Simulation summary

According to PBE, TaNb5N6 in Pmm2 has a computed E_LUMO − E_HOMO of 0.000 eV.